## substrate-free ZrO$_2$ film 8 cation layers thick, cut parallel to the (001) plane of the tetragonal P42/nmc crystal, planes indexed using lattice constants 3.6, 3.6, 5.2 Å, after adsorption of 2 H$_2$O on each face of the 26 Å² cell
r²SCAN+rVV10 results
remark: not checked against measurements; it may have no barrier to the lower form; only metastable
effective coordination number in cation layer 1 (counted from the surface, mean of both faces): 7.5
effective coordination number in cation layer 2 (counted from the surface, mean of both faces): 6.9
effective coordination number in cation layer 3 (counted from the surface, mean of both faces): 7.1
effective coordination number in cation layer 4 (counted from the surface, mean of both faces): 6.9

## free-standing (111) slab of polar orthorhombic (Pca21) HfO$_2$ with 5 cation layers, polar direction c, strained +1.5% along both in-plane directions, compensating ions added per 46 Å² cell: 1 OH⁻ on the positive side, 1 H⁺ on the negative side
r²SCAN+rVV10 results
remark: not checked against measurements
effective coordination number in cation layer 1 (counted from the polarization's positive face): 5.9
effective coordination number in cation layer 2 (counted from the polarization's positive face): 6.7
effective coordination number in cation layer 3 (counted from the polarization's positive face): 6.8
effective coordination number in cation layer 4 (counted from the polarization's positive face): 6.7
effective coordination number in cation layer 5 (counted from the polarization's positive face): 5.8

## substrate-free Hf$_{0.5}$Zr$_{0.5}$O$_2$ film 5 cation layers thick, cut parallel to the (101) plane of the tetragonal P42/nmc crystal, Miller indices referred to a 3.6 × 3.6 × 5.2 Å cell, alternating Hf and Zr planes, 1 O each replaced by 2 F per surface per 45 Å² cell
r²SCAN+rVV10 results
remark: not checked against measurements
effective coordination number in cation layer 1 (counted from the face with the higher vacuum level): 5.7
effective coordination number in cation layer 2 (counted from the face with the higher vacuum level): 6.7
effective coordination number in cation layer 3 (counted from the face with the higher vacuum level): 6.7
effective coordination number in cation layer 4 (counted from the face with the higher vacuum level): 6.7
effective coordination number in cation layer 5 (counted from the face with the higher vacuum level): 5.8